Task: estimate the MACE-MPA-0 (machine-learned potential) result for tetragonal Ca2 O1 Sn1 Sr1 in P4/mmm (remark: doubtful: the cell and its end members may not have kept one structure).
Answer: mixing enthalpy with respect to Pm-3m Ca3SnO and Pm-3m Sr3SnO 19.74 meV per atom